First-principles data

crystal, symmetry, system, functional, "Hf Bader charge (one atom, 3.0 Å from the defect center) [e]", "Bader charge on a single O atom at 3.4 Å from the defect centre, the lower of 2 distinct values there [e]", O Bader charge averaged over 2 atoms of the type with the higher signed value among 2 types 3.4 Å from the defect center [e], "Hf Bader charge (one atom, 3.5 Å from the defect center) [e]", "Hf Bader charge (one atom, 3.6 Å from the defect center) [e]", "Hf Bader charge (one atom, 3.7 Å from the defect center) [e]"
monoclinic HfO2, P21/c, "Au on Hf's site, charge -3", r2SCAN meta-GGA, 2.60, -1.37, -1.31, 2.60, 2.62, 2.61